Calculated properties

We ran DFT (PBEsol) on a single Cu atom adsorbed on Pd(100) and found that its d<sub>min</sub>(adatom–Pd) at the lowest-energy adsorption site is 2.48 angstrom, its height h at the preferred adsorption site, above the top atom of the clean surface is 1.48 angstrom, its Bader charge q in the most favorable site is 0.20 e and its absolute Hirshfeld spin moment of the adatom at its most stable site is 0.00 μB. When a single Mo adatom on one layer of pseudomorphic Pd on Cu(111) is calculated with r2SCAN+rVV10 (remark: a lower site may have been missed; functionals disagree on its spin; the added element's arrangement is assumed), the adatom–Pd bond length (shortest) at the lowest-barrier diffusion transition state is 2.43 angstrom, the adatom z coordinate at the saddle point of the easiest hop, with the clean surface's topmost atom at z = 0 is 2.11 angstrom, the Bader charge at the saddle point of the lowest-barrier hop is 0.78 e and the magnitude of the adatom's Hirshfeld spin moment at the transition state of the lowest-barrier hop is 2.51 μB. When a single Co adatom on one layer of pseudomorphic Pd on Mo(110) is calculated with r2SCAN+rVV10 (remark: the added element's arrangement is assumed), the d<sub>min</sub>(adatom–Pd) at the lowest-energy adsorption site is 2.47 angstrom, the height h at the preferred adsorption site, above the top atom of the clean surface is 1.72 angstrom, the Bader charge q in the most favorable site is 0.28 e and the absolute Hirshfeld spin moment of the adatom at its most stable site is 2.29 μB. When an individual ruthenium adatom on a two-monolayer pseudomorphic palladium film on W(110) is calculated with r2SCAN+rVV10 (remark: the added element's arrangement is assumed), the adatom–Pd bond length (shortest) at the lowest-barrier diffusion transition state is 2.38 angstrom, the adatom z coordinate at the saddle point of the easiest hop, with the clean surface's topmost atom at z = 0 is 1.60 angstrom, the Bader charge at the saddle point of the lowest-barrier hop is 0.42 e and the magnitude of the adatom's Hirshfeld spin moment at the transition state of the lowest-barrier hop is 2.99 μB.